First-principles data

compound	space group	case	functional	remark	result
OsFeNi6	C2/m	-	MACE-MPA-0 (machine-learned potential)	-	Voigt–Reuss–Hill shear modulus 111.3 GPa; Young's modulus (Voigt–Reuss–Hill average) 289.0 GPa
Fe2 Pd3	I4/mmm	-	EAM (force field)	doubtful: it relaxed to a cell whose proportions differ from the given one's by over 8%	Voigt–Reuss–Hill shear modulus 33.14 GPa; Young's modulus (Voigt–Reuss–Hill average) 93.35 GPa; C11 175.7 GPa; C12 163.6 GPa; C13 167.8 GPa; C33 178.4 GPa
As2 Ba1 Co1 Pt1	I-4m2	-	MACE-MPA-0 (machine-learned potential)	not the ground state	Voigt–Reuss–Hill shear modulus 22.83 GPa; Young's modulus (Voigt–Reuss–Hill average) 60.01 GPa; C11 112.7 GPa; C12 20.84 GPa; C13 45.20 GPa; C33 54.90 GPa
Ag2 Cu1 Sn1	P3m1	-	PET-OMat-S (machine-learned potential)	-	Voigt–Reuss–Hill shear modulus 9.60 GPa; Young's modulus (Voigt–Reuss–Hill average) 27.64 GPa; C11 84.19 GPa; C12 74.33 GPa; C13 61.08 GPa; C33 122.5 GPa
Ga4SbP3	P-43m	on the lattice of Al4SbP3	GFN1-xTB (tight binding)	-	Voigt–Reuss–Hill shear modulus 32.88 GPa; Young's modulus (Voigt–Reuss–Hill average) 88.69 GPa; C11 127.2 GPa; C12 82.75 GPa; C44 42.73 GPa; isotropic Poisson ratio (VRH) 0.348
Hg2STe	P3m1	-	Stillinger-Weber (force field)	-	Voigt–Reuss–Hill shear modulus 15.94 GPa; Young's modulus (Voigt–Reuss–Hill average) 43.26 GPa; C11 68.70 GPa; C12 40.12 GPa; C13 38.91 GPa; C33 82.55 GPa
Er1 O8 V2 Y1	I-4	-	MACE-MPA-0+D3(BJ) (machine-learned potential)	-	Voigt–Reuss–Hill shear modulus 58.32 GPa; Young's modulus (Voigt–Reuss–Hill average) 154.4 GPa; C11 248.2 GPa; C12 116.5 GPa; C13 97.46 GPa; C33 204.3 GPa
rocksalt strontium sulfide	Fm-3m	-	PBEsol	-	Voigt–Reuss–Hill shear modulus 34.69 GPa; Young's modulus (Voigt–Reuss–Hill average) 85.51 GPa; C11 122.9 GPa; C12 18.52 GPa; C44 26.23 GPa